Computed values

Calculations on K2Pt3Se4 [#69] with HSE06 yield a volume of 27.0 Å³/atom.
Calculations on Sc2BiSe [#166] with HSE06 yield a bulk modulus of 75 GPa.